First-principles data

Q: What does r2SCAN meta-GGA give for trigonal Al2 Ca1 Sn2 (space group P-3m1)?
A: The absorption of a small sphere in water (400 to 700 nm) is 6.3 μm²/μm³ and the absorption of a small sphere in water (700 to 1350 nm) is 1.1 μm²/μm³.

Task: estimate the r2SCAN meta-GGA result for La8Cu3O16 (space group P1).
Answer: mean Bader basin volume (La) 17.7 Å³, mean Bader basin volume (Cu) 7.7 Å³ and mean Bader basin volume (O) 12.7 Å³

Q: What does r2SCAN+rVV10 shifted to the HSE06 gap give for triclinic C$_{11}$H$_{12}$N$_{2}$S (space group P-1)?
A: The refractive index at long wavelengths is 1.83, the electronic permittivity is 3.35, the refractive index at 589 nm is 1.89, the birefringence at long wavelengths is 0.407, the birefringence at 589 nm is 0.480 and the Abbe number is 20.

Task: estimate the r2SCAN meta-GGA result for tetragonal Al1 Mn1 Ni14 (space group P4/mmm).
Answer: electrons per atom (filled shells, Mn 3d) 5.7, band centre from the Fermi level (filled shells, Mn 3d) -2.74 eV, electrons per atom (filled shells, Ni 3d) 8.8, band centre from the Fermi level (filled shells, Ni 3d) -2.29 eV, electrons per atom (filled shells, Al 3p) 2.7 and band centre from the Fermi level (filled shells, Al 3p) -4.40 eV

Task: estimate the r2SCAN+U result for AgCu3F6 (space group C2/m).
Answer: field gradient Vzz (Ag) 7.63 ×10²¹ V/m² and field gradient's asymmetry (Ag) 0.39

Task: estimate the r2SCAN meta-GGA result for tetragonal Ba1 In2 O6 Sr2 (space group I4/mmm).
Answer: nearest neighbours (In–O) 2.05 Å, nearest neighbours (Sr–O) 2.35 Å and nearest neighbours (Ba–O) 2.77 Å

Task: estimate the r2SCAN+rVV10 result for Cs3HoSb2 (space group Ibam).
Answer: hole mass (along c) 0.44 m_e, hole mass (along a) 0.59 m_e and hole mass (along b) 7.0 m_e

Q: What does r2SCAN meta-GGA give for tetragonal P3 Pt7 Sr2 Ta1 (space group I-4m2)?
A: The resistivity times mean free path along worst axis is 43.2 ×10⁻¹⁶ Ω m².

Task: estimate the r2SCAN meta-GGA result for ScCu2Al (space group Fm-3m).
Answer: interband ε2 (3 eV) 8.3 and interband ε2 (5 eV) 9.9

Task: estimate the HSE06 hybrid DFT result for RbK4I5 (space group I4/mmm).
Answer: computed band gap 4.99 eV

Task: estimate the r2SCAN+U result for orthorhombic B1 Ba1 Mn1 O4 (space group Pnma).
Answer: magnetic moment 0.57 μB per atom

Q: What does HSE06 hybrid DFT give for rhombohedral Bi2 Ca1 Ga1 O6 (space group R3)?
A: The computed least direct gap is 1.38 eV and the computed band gap with spin-orbit coupling is 0.96 eV.

Q: What does r2SCAN+rVV10 give for YPSe2S2 (space group P-1)?
A: The mean Bader basin volume (Y) is 14.9 Å³, the mean Bader basin volume (P) is 12.4 Å³, the mean Bader basin volume (Se) is 32.1 Å³ and the mean Bader basin volume (S) is 28.5 Å³.

Task: estimate the HSE06 hybrid DFT result for tetragonal Ac1 Ca1 Cr2 O8 (space group I-4m2).
Answer: sizes of the largest moments within atomic spheres (Cr) 0.75 μB

Task: estimate the r2SCAN meta-GGA result for monoclinic Co1 La8 Pd1 Rh2 (space group P2/m).
Answer: plasma frequency 2.20 eV, rms Fermi velocity 2.58 ×10⁵ m/s, resistivity times mean free path 29.4 ×10⁻¹⁶ Ω m², lowest plasma frequency 1.98 eV, highest plasma frequency 2.57 eV and resistivity times mean free path along best axis 22.8 ×10⁻¹⁶ Ω m²

Q: What does r2SCAN meta-GGA give for Hf2Pd2GaSb (space group I-42d)?
A: The bulk modulus is 137 GPa.

Q: What does r2SCAN meta-GGA give for rhombohedral Au1 In2 Li8 (space group R-3m)?
A: The wavelength (dip in reflectance) is 420 nm and the reflectance (dip in reflectance) is 20 %.

Task: estimate the r2SCAN meta-GGA result for tetragonal In3 La12 Zr1 (space group P4/mmm).
Answer: resistivity times mean free path along worst axis 32.3 ×10⁻¹⁶ Ω m² and spin polarisation of current 3 %

Q: What does r2SCAN meta-GGA give for monoclinic Bi1 Mg1 Pd4 (space group C2/m)?
A: The reflectance (450 nm) is 51 %, the reflectance (550 nm) is 58 %, the reflectance (633 nm) is 61 % and the reflectance (650 nm) is 62 %.

Q: What does r2SCAN meta-GGA give for monoclinic Cr1 Cu1 Hf1 S4 (space group Cm)?
A: The mean spins with what they induce (Cr) is 3 μB.

Task: estimate the r2SCAN+rVV10 result for monoclinic Ag2 I8 Sn3 (space group C2/m).
Answer: band centre from the valence band top (filled shells, I 5p) -2.30 eV

Q: What does r2SCAN meta-GGA give for triclinic Eu1 Li1 O9 P3 (space group P-1)?
A: The computed least direct gap is 0.85 eV.

Task: estimate the r2SCAN meta-GGA result for hexagonal Al1 Ba1 Sn1 (space group P6$_{3}$/mmc).
Answer: states at the Fermi level per eV per atom of its element (Ba 5d) 0.87, states at the Fermi level per eV per atom of its element (Al 3p) 0.40, states at the Fermi level per eV per atom of its element (Sn 5s) 0.018 and states at the Fermi level per eV per atom of its element (Sn 5p) 0.24

Task: estimate the r2SCAN meta-GGA result for tetragonal C2 Mo1 Y2 (space group P4$_{2}$/mnm).
Answer: formation energy -0.43 eV per atom

Task: estimate the r2SCAN meta-GGA result for tetragonal Ca1 Ge1 N2 (space group I-42d).
Answer: elastic constant (C11) 311 GPa, elastic constant (C12) 74.7 GPa, elastic constant (C13) 95.2 GPa, elastic constant (C33) 114 GPa, elastic constant (C44) 90.1 GPa and elastic constant (C66) 15.3 GPa

Q: What does r2SCAN meta-GGA give for monoclinic Cu4 Li2 S3 (space group C2/m)?
A: The volume is 15.3 Å³ per atom.

Q: What does r2SCAN meta-GGA give for perovskite LiEuH$_{3}$?
A: The states at the Fermi level per eV per atom of its element (Eu 5d) is 0.056, the states at the Fermi level per eV per atom of its element (Eu 4f) is 0.14 and the states at the Fermi level per eV per atom of its element (H 1s) is 0.006.

Q: What does r2SCAN+rVV10 give for monoclinic C$_{8}$H$_{13}$N$_{2}$O$_{5}$P (space group Pc)?
A: The mean Bader charge (C) is 0.28 e, the mean Bader charge (H) is 0.20 e, the mean Bader charge (P) is 3.67 e, the mean Bader charge (O) is -1.29 e and the mean Bader charge (N) is -1.06 e.

Task: estimate the r2SCAN+rVV10 result for tetragonal Bi2 Sn1 Y4 (space group I-42d).
Answer: plasma frequency 1.70 eV, rms Fermi velocity 2.86 ×10⁵ m/s, resistivity times mean free path 52.9 ×10⁻¹⁶ Ω m², lowest plasma frequency 1.67 eV, highest plasma frequency 1.71 eV and resistivity times mean free path along best axis 52.8 ×10⁻¹⁶ Ω m²

Task: estimate the r2SCAN meta-GGA result for tetragonal In1 Si2 Sr2 (space group P4/mbm).
Answer: resistivity times mean free path along worst axis 30.3 ×10⁻¹⁶ Ω m²

Task: estimate the r2SCAN meta-GGA result for tetragonal Al1 Mn1 Pt2 (space group I4/mmm).
Answer: electrons per atom (filled shells, Pt 5d) 9.1, band centre from the Fermi level (filled shells, Pt 5d) -4.09 eV, electrons per atom (filled shells, Mn 3d) 5.5, band centre from the Fermi level (filled shells, Mn 3d) -3.49 eV, electrons per atom (filled shells, Al 3p) 2.4 and band centre from the Fermi level (filled shells, Al 3p) -4.68 eV

Task: estimate the r2SCAN meta-GGA result for orthorhombic Cu1 Pt1 Rh1 Sc1 (space group Pmmm).
Answer: colour CIELAB (L*) 80, colour CIELAB (a*) 1, colour CIELAB (b*) -1 and colour CIELAB (C*) 2